DFT results

CsAuI₆ [#2] by r2SCAN+rVV10 -> Au quadrupolar coupling magnitude 167 MHz, highest NQR transition frequency for Au 88.4 MHz